DFT results

With DD-r2SCANH, we obtain for BTe (R-3m) a computed smallest direct gap of 3.313 eV.
Calculations on orthorhombic BaIn2 (Imma, No. 74) with DFT (PBEsol) yield a lowest optical phonon at the zone centre (negative if imaginary) of 58.73 cm⁻¹.
Calculations on monoclinic Ca5NbO6 (C2/m, No. 12) with SevenNet-l3i5 (machine-learned potential) yield an energy of formation of -2.58 eV/atom.
Calculations on orthorhombic La2AgAu (Amm2, No. 38) with PET-MAD-S 1.6 (machine-learned potential) (remark: without LO-TO splitting) yield a top optical phonon of 124 cm-1.
With DFT (PBEsol), we obtain for rhombohedral CaB2SiO6 (R-3, No. 148) ((11-20) in-plane biaxial strain of -1%) a static permittivity of 8.8.
With DFT (r2SCAN), we obtain for hexagonal CaTe (P63/mmc, No. 194) (relaxed at 1.5 GPa from wurtzite) an enthalpy relative to the NiAs type structure of 164.8 meV/atom.
Calculations on monoclinic Ag2CdSnTe3Se (Cm, No. 8) with DFT (r2SCAN) (remark: without LO-TO splitting) yield a top optical phonon of 204 cm-1.
With hybrid DFT (HSE06), we obtain for tetragonal Zr4AuIn3 (P4/mmm, No. 123) a computed band gap of 0.00 eV.
With hybrid DFT (HSE06), we obtain for orthorhombic HfZr3 (Pmm2, No. 25) a density of states within about 0.2 eV of the Fermi level of 0.551 states/eV per atom.
With DFT (PBEsol), we obtain for Cu2ZnI4 (P-42m) an energy of formation of -0.49 eV/atom.
Calculations on tetragonal InSn (P4/mmm, No. 123) with WC (remark: doubtful) yield a mean Fermi velocity of 11.28 10⁵ m/s.
With DFT (r2SCAN), we obtain for wolframite-type MgMoO4 (P2/c, No. 13) (pressurized to 6 GPa) a lattice constant a of 4.629 Å, a lattice constant b of 5.614 Å, a lattice constant c of 4.835 Å, a density of 4.870 g/cm³, a mean distance to the nearest neighbour of 1.844 Å and a shortest distance from Mo to its first shell of neighbours of 1.771 Å.